Computed values

| compound | space group | system | method | remark | indium-115 isotropic HFC constant [MHz] | anisotropic ¹¹⁵In hyperfine interaction constant b (A∥ = a + 2b) [MHz] |
|---|---|---|---|---|---|---|
| bixbyite In2O3 | Ia-3 | Mg on In's site next to Mg on In's site, charge -1, spin 1/2, on the In site with 6 O at a mean 2.18 Å and the In site with 6 O at a mean 2.19 Å, about C1 symmetry, nucleus: In with 5 O at 2.11 to 2.20 Å, 2.56 Å from the atom with the most spin | DD-PBE0 on HSE06 geometries | this charge is never the stable one; the isotropic part lacks core polarization | -219 | 1.83 |